First-principles data

Q: What does r²SCAN with HSE06 band edges give for an As-on-Al substitution in Al₇BN₈ [Cm] (ordered-alloy cell, site 4b, N coordination number 4, mean interatomic distance to these N atoms 1.90 Å) (remark: a further charge may be stable)?
A: The highest stable charge is 2 e and the lowest stable charge is -2 e.